r2SCAN+rVV10 run on ClF3 on a free-standing MoS2 monolayer, non-dissociative adsorption, θ = 0.72 nm⁻² finished: minimum non-bonding separation of adsorbate Cl from surface S = 2.82 Å, largest Cl-F bond length change upon adsorption = 0.030 Å